Calculated properties

compound; symmetry; functional; E_f [eV/atom]
ordered Mg0.5Cd0.5Se; #122; PET-OMat-S+D3(BJ) (machine-learned potential); -0.9